Computed values

Calculations on a nearest-neighbor As_Si–C_Si pair in α-quartz SiO₂ (charge 0, spin 1/2, about C1 symmetry, nucleus: As with 4 O at 1.73 to 1.90 Å, part of the defect and with the most spin) with hybrid DFT (HSE06) (remark: this charge is never the stable one; the isotropic part lacks core polarization; in a test radical the isotropic part was over 25% off the all-electron value) yield a ⁷⁵As isotropic hfcc of 3883 MHz and a ⁷⁵As anisotropic hyperfine constant b (A∥ = a + 2b) of 87.3 MHz.
Calculations on a Ga atom (neighbours O at 1.83, 1.86, 1.87 and 1.90 Å; nearest metal Zn at 3.16 Å; 2.92 Å from the defect) at interstitial H (charge +1; as a hydroxyl; nearest metals Ga at 2.4 Å, In at 2.6 Å, Zn at 2.7 Å, Zn at 2.7 Å and Ga at 2.9 Å) in amorphous InGaZnO₄ generated with a cooling rate of 3 K/ps with LAK ΔSCF on r²SCAN geometries (remark: not checked against measurements; a learned potential made the glass; without the cell's charged background, about 0.2 eV higher per unit of positive charge) yield a ΔBE(Ga 2p) relative to the Ga mean in the defect-free film of 0.08 eV.
Calculations on Zn in place of one Rh atom 2.2 Å below the stepped Rh(211) surface with rev-vdW-DF2 (remark: this method missed its lab check on pure metals) yield a Zn-for-Rh substitution energy vs. solid zinc and rhodium of -0.68 eV and an E_segr from a like site at 4.5 Å depth to this site (negative if exothermic) of -0.38 eV.
Calculations on gaseous PtH2 (name: platinum dihydride) with ωB97X-D3(BJ) yield a Pt–H distance (center to ligand) of 1.512 Å and a ∠H–Pt–H of 85 deg.